Calculated properties

* Sn2SSe3 (space group P3m1), Bi substituting for S, 1 in 4: PBE+D3(BJ) theoretical E_gap (HOMO-LUMO) 0.000 eV, theoretical width of the largest electronic gap close to E_F 0.201 eV
* ZnCd₂S₂Se (space group P3m1), neutral vacant Se site (Va_Se) (site 2 of 2), 36-atom cell: HSE06@PBE theoretical E_gap (HOMO-LUMO) 1.904 eV
* PbSnSeTe (space group P4/nmm), neutral vacant Sn site (Va_Sn), 32-atom cell: LDA theoretical E_gap (HOMO-LUMO) 0.000 eV
* Sn₄S₇Se (space group Cm), As substitutional on S (As_S) (site 3 of 7), 7.14% As: rev-vdW-DF2 (remark: doubtful: the moment doesn't fit the electron count, so bands are partly filled on this k-mesh) theoretical E_gap (HOMO-LUMO) 0.000 eV
* Al₂GaInN₄ (space group P-42m), neutral In-on-Al antisite (In_Al), 32-atom cell: HSE06 (remark: doubtful) theoretical E_gap (HOMO-LUMO) 2.896 eV
* Mg2CdZn3O6 (space group P3m1), neutral Mg interstitial, 36-atom cell: HSE06@PBE theoretical E_gap (HOMO-LUMO) 0.945 eV
* MoW₂Si₆ (space group C222), Ta substitutional on Mo (Ta_Mo), 1 in 4: PW91 theoretical E_gap (HOMO-LUMO) 0.000 eV
* hexagonal-diamond Ge (space group P6₃/mmc), neutral interstitial O atom (Oᵢ), 36-atom cell: GGA-PBE theoretical E_gap (HOMO-LUMO) 0.000 eV